First-principles data

| Crystal | Symmetry | Case | Functional | Formation enthalpy [eV per atom] | expt. |
|---|---|---|---|---|---|
| Bi₄RhLa₂ | P-4m2 | - | r2SCAN+rVV10 | -0.8 | - |
| ZnScGeP | P4/nmm | - | PBEsol | -0.6 | - |
| KNi2In6Ga3 | P6/mmm | - | r2SCAN | -0.2 | - |
| AlCoLa₂O₆ | R-3 | without spin polarization | r2SCAN+U | -3.1 | - |
| K₂Sb₂B₂O₇ | P-3m1 | - | r2SCAN+rVV10 | -2.1 | - |
| germanium disulfide | P4₂/nmc | - | r2SCAN | -0.4 | GeS2 (phase not stated): formation enthalpy = -125.4 kJ/mol (298 K) |
| NiP₈ | P1 | - | r2SCAN | 0.0 | - |
| Sn₅AgSb₃P | R3m | - | rev-vdW-DF2 | 0.0 | - |